4H-SiC (space group P63mc), Pt on Si's site, 4H polytype, charge +1, spin 1/2, on the hexagonal site of Si, about Cs symmetry, nucleus: Pt with 4 C at 2.01 to 2.07 Å, part of the defect and with the most spin by hybrid DFT (HSE06) (remark: transition-metal guests' couplings missed their lab check; the orbital term is left out, and may be large) -> anisotropic ¹⁹⁵Pt hyperfine coupling constant b (A∥ = a + 2b) 347 MHz
corundum (aluminium oxide), Pt at an interstitial site (Pt_i), charge +1, spin 1/2, about C1 symmetry, nucleus: Pt with 5 O at 2.02 to 2.31 Å and 1 Al at 2.19 Å, part of the defect and with the most spin by PBEsol on HSE06 geometries (remark: transition-metal guests' couplings missed their lab check; the orbital term is left out, and may be large) -> anisotropic ¹⁹⁵Pt hyperfine coupling constant b (A∥ = a + 2b) -296 MHz